At the PBEsol level, a random distribution of Cu on the Al sublattice of RhAl (Pm-3m, no. 221) (Al-site fraction 12%, overall site fraction 6.1/100) shows an electronic density of states at the Fermi energy, N(E_F) of 0.21 states/(eV atom). According to PBEsol, antisite mixing between the sublattices of Ti3Al (P6_3/mmc, no. 194) (degree of long-range order η = 0.75, 1 for perfect order, 0 for a random alloy) has an electronic density of states at the Fermi energy, N(E_F) of 0.77 states/(eV atom) and a ΔE per atom with respect to the ideal crystal of 0.046 eV per atom. At the r2SCAN level, a freestanding 0.57-nm-thick (110)-oriented thin film of CuAl2 (I4/mcm, no. 140) (5 atomic layers, Al termination on both faces, as-cut d_12 = 1.35 Å to the subsurface Al layer, ordered H overlayer on the top face, coverage 4.9 atoms nm⁻²) shows a density of states at the Fermi energy per conductor atom of 0.468 states/(eV atom). At the PBEsol on rescaled r2SCAN geometries level, a freestanding 0.51-nm-thick (100)-oriented thin film of NiSi (Pnma, no. 62) (8 atomic layers thick, Si surface and Ni subsurface layers on each side, 0.87 Å apart before relaxation) shows an electronic density of states at the Fermi energy, N(E_F) of 0.664 states/(eV atom). At the LDA on PBEsol geometries level, randomly placed interstitial H atoms in W (Im-3m) (3.0 per 100 lattice sites) shows an electronic density of states at the Fermi energy, N(E_F) of 0.50 states/(eV atom). At the LDA on PBEsol geometries level, a random distribution of B on the Si sublattice of NiSi2 (Fm-3m, no. 225) (Si-site fraction 4%, overall site fraction 2.9/100) shows an electronic density of states at the Fermi energy, N(E_F) of 0.25 states/(eV atom). At the r2SCAN level, a freestanding 0.67-nm-thick (110)-oriented thin film of Rh (Fm-3m, no. 225) (5 layers of atoms, upper face decorated with ordered oxygen adatoms at an areal density of 9.8 nm⁻²) (remark: magnetic here, unlike the bulk, perhaps spuriously; functionals differ widely on its moments) shows a density of states at the Fermi energy per conductor atom of 1.30 states/(eV atom). At the PBEsol + non-self-consistent spin-orbit coupling on rescaled r2SCAN geometries level, a freestanding 1.09-nm-thick (110)-oriented thin film of Ir (Fm-3m, no. 225) (8 layers of atoms, upper face decorated with ordered hydrogen adatoms at an areal density of 9.5 nm⁻²) shows a density of states at the Fermi energy per conductor atom of 1.31 states/(eV atom). At the PBEsol + non-self-consistent spin-orbit coupling on rescaled r2SCAN geometries level, an unsupported nanowire of diameter 0.87 nm with its axis along [10-10], made of Os (P6_3/mmc, no. 194) (periodic cell containing 20 atoms) (remark: functionals differ widely on its moments) shows an electronic density of states at the Fermi energy, N(E_F) of 1.35 states/(eV atom). At the PBEsol + non-self-consistent spin-orbit coupling on rescaled r2SCAN geometries level, an unsupported nanowire of diameter 0.48 nm with its axis along [110], made of Au (Fm-3m, no. 225) (periodic cell containing 3 atoms) shows an electronic density of states at the Fermi energy, N(E_F) of 0.584 states/(eV atom). At the PBEsol + non-self-consistent spin-orbit coupling on rescaled r2SCAN geometries level, an unsupported nanowire of diameter 0.8 nm with its axis along [100], made of MoSi2 (I4/mmm, no. 139) (12-atom Mo4Si8 repeat unit) shows an electronic density of states at the Fermi energy, N(E_F) of 0.739 states/(eV atom). According to LDA on PBEsol geometries, randomly placed W vacancies in WSi2 (I4/mmm) (3.2 per 100 lattice sites, or 10% of the W sites) has an electronic density of states at the Fermi energy, N(E_F) of 0.10 states/(eV atom). According to LDA on PBEsol geometries, a random distribution of Si on the Rh sublattice of RhSi (Pnma, no. 62) (Rh-site fraction 12%, overall site fraction 6.0/100) (remark: a cell changed shape, which a film might not allow) has an electronic density of states at the Fermi energy, N(E_F) of 0.25 states/(eV atom). According to r2SCAN on PBEsol geometries, Ti lattice sites left vacant at random in TiSi2 (Cmcm, no. 63) (Ti-site fraction 36%, overall site fraction 12.1/100) (remark: a cell changed shape, which a film might not allow) has an electronic density of states at the Fermi energy, N(E_F) of 0.36 states/(eV atom). At the RPBE on rescaled r2SCAN geometries level, a freestanding 0.61-nm-thick (100)-oriented thin film of Al3Sc (Pm-3m, no. 221) (3 atomic layers thick, Al-terminated top and bottom, top side covered with 6 ordered F adatoms per nm²) shows a density of states at the Fermi energy per conductor atom of 0.498 states/(eV atom). According to RPBE on rescaled r2SCAN geometries, a free-standing 0.47 nm thick (110) film of Ta (Im-3m) (2 atomic layers) has an electronic density of states at the Fermi energy, N(E_F) of 1.78 states/(eV atom). According to r2SCAN on PBEsol geometries, a random distribution of Al on the Ru sublattice of Ru (P6_3/mmc, no. 194) (concentration of 6.2 per 100 host sites) has an electronic density of states at the Fermi energy, N(E_F) of 0.78 states/(eV atom). According to PBEsol on rescaled r2SCAN geometries, an unsupported nanowire of diameter 0.45 nm with its axis along [100], made of Cu (Fm-3m, no. 225) (periodic cell containing 5 atoms) has an electronic density of states at the Fermi energy, N(E_F) of 0.259 states/(eV atom). At the PBEsol level, Nb lattice sites left vacant at random in NbSi2 (P6_222, no. 180) (Nb-site fraction 37%, overall site fraction 12.2/100) shows an electronic density of states at the Fermi energy, N(E_F) of 0.37 states/(eV atom). According to PBEsol, Si lattice sites left vacant at random in OsSi (Pm-3m, no. 221) (Si-site fraction 12%, overall site fraction 6.1/100) has an electronic density of states at the Fermi energy, N(E_F) of 0.47 states/(eV atom). At the r2SCAN level, a freestanding 0.72-nm-thick (0001)-oriented thin film of TaN (P-6m2, no. 187) (5 atomic layers, symmetric Ta termination) (remark: magnetic here, unlike the bulk, perhaps spuriously; functionals differ widely on its moments; another spin state competes) shows an electronic density of states at the Fermi energy, N(E_F) of 0.448 states/(eV atom). According to r2SCAN on PBEsol geometries, a random distribution of Al on the Ca sublattice of Al2Ca (Fd-3m, no. 227) (Ca-site fraction 18%, overall site fraction 5.9/100) has an electronic density of states at the Fermi energy, N(E_F) of 0.41 states/(eV atom). At the r2SCAN on PBEsol geometries level, randomly placed Si atoms on Mo sites in Mo3Si (Pm-3n) (6.2 per 100 lattice sites, or 8% of the Mo sites) shows an electronic density of states at the Fermi energy, N(E_F) of 0.49 states/(eV atom). According to RPBE on rescaled r2SCAN geometries, an unsupported nanowire of diameter 0.8 nm with its axis along [100], made of Mo2N (I4_1/amd, no. 141) (18-atom Mo12N6 repeat unit) (remark: partly reconstructed from the ideal cut) has an electronic density of states at the Fermi energy, N(E_F) of 0.521 states/(eV atom). At the RPBE on rescaled r2SCAN geometries level, an unsupported nanowire of diameter 0.62 nm with its axis along [100], made of Mo (Im-3m, no. 229) (periodic cell containing 6 atoms) shows an electronic density of states at the Fermi energy, N(E_F) of 0.947 states/(eV atom). According to PBEsol + non-self-consistent spin-orbit coupling on rescaled r2SCAN geometries, a freestanding 0.63-nm-thick (001)-oriented thin film of IrSi (Pnma, no. 62) (8 atomic layers thick, Si surface and Ir subsurface layers on each side, 0.89 Å apart before relaxation) has an electronic density of states at the Fermi energy, N(E_F) of 0.413 states/(eV atom). At the PBEsol level, H atoms dispersed at random in the lattice interstices of IrAl (Pm-3m, no. 221) (concentration of 6.1 per 100 host sites) (remark: a cell changed shape, which a film might not allow; not fully relaxed) shows an electronic density of states at the Fermi energy, N(E_F) of 0.27 states/(eV atom). According to LDA on PBEsol geometries, antisite disorder in Al3Zr (I4/mmm) (D023 structure, long-range order parameter 0.00, where 1 is ordered and 0 random) (remark: the lattice partly rebuilt itself on relaxing; a cell changed shape, which a film might not allow) has an electronic density of states at the Fermi energy, N(E_F) of 0.52 states/(eV atom) and a ΔE per atom with respect to the ideal crystal of 0.299 eV per atom. At the PBEsol level, Hf lattice sites left vacant at random in HfN (Fm-3m, no. 225) (Hf-site fraction 12%, overall site fraction 5.8/100) shows an electronic density of states at the Fermi energy, N(E_F) of 0.22 states/(eV atom). At the LDA on PBEsol geometries level, randomly placed Al vacancies in CuAl (C2/m) (6.0 per 100 lattice sites, or 12% of the Al sites) shows an electronic density of states at the Fermi energy, N(E_F) of 0.27 states/(eV atom). According to RPBE on rescaled r2SCAN geometries, a free-standing 3.02 nm thick (0001) film of MoP (P-6m2) (19 atomic layers, both faces Mo-terminated) has an electronic density of states at the Fermi energy, N(E_F) of 0.568 states/(eV atom). According to PBEsol + non-self-consistent spin-orbit coupling on rescaled r2SCAN geometries, an unsupported nanowire of diameter 0.95 nm with its axis along [100], made of PtAl (P2_13, no. 198) (24-atom Al12Pt12 repeat unit) has an electronic density of states at the Fermi energy, N(E_F) of 0.420 states/(eV atom).